Calculated properties

We ran r²SCAN on rhombohedral Co2La3 [#167] and found that its PDOS(E_F) of lanthanum 5d orbitals per eV per atom of La is 0.51, its PDOS(E_F) of lanthanum 4f orbitals per eV per atom of La is 0.057 and its PDOS(E_F) of cobalt 3d orbitals per eV per atom of Co is 0.34.
We ran r²SCAN on orthorhombic NZr3 [#67] and found that its PDOS(E_F) of zirconium 4d orbitals per eV per atom of Zr is 0.66 and its PDOS(E_F) of nitrogen 2p orbitals per eV per atom of N is 0.075.